DFT results

Task: estimate the GGA-PBEsol result for GeSi5 (I-4m2) (pressurized to 2 GPa).
Answer: volume change -2.104 %

Q: What does GGA-PBE give for W3Ru3AlSi2 (P-62m) (at 4 GPa)?
A: The volume change is -1.636 %.

Q: What does GGA-PBEsol give for TiZrBa2O6 (P4/mmm) (pressurized to 8 GPa)?
A: The volume change is -4.167 %.

Task: estimate the r²SCAN result for Mg2Cd4S3Se3 (P3m1) (at 6 GPa).
Answer: volume change -8.504 %

Q: What does GGA-PBEsol give for Cd5S2Se2Te (I-4m2) (pressurized to 0.5 GPa)?
A: The volume change is -0.920 %.

Task: estimate the GGA-PBE result for TiZr2O6 (P-3m1) (pressurized to 12 GPa).
Answer: volume change -4.524 %

Task: estimate the GGA-PBEsol result for Ba2Zr6BCl17 (I4/m) (at 0.5 GPa).
Answer: volume change -2.595 %

Q: What does PBE+D3(BJ) give for moncheite (PtTe2) (pressurized to 3 GPa)?
A: The volume change is -3.664 %.

Q: What does GGA-PBE give for Al2ScInN4 (P3m1) (pressurized to 9 GPa)?
A: The volume change is -5.104 %.

Task: estimate the GGA-PBEsol result for AlGa2N3 (P3m1) (pressurized to 8 GPa).
Answer: volume change -3.745 %

Task: estimate the LDA result for In2PSb (P3m1) (at 1 GPa).
Answer: volume change -1.717 %

Task: estimate the rev-vdW-DF2 result for PtSn4Te10 (P-3m1) (pressurized to 8 GPa).
Answer: volume change -10.89 %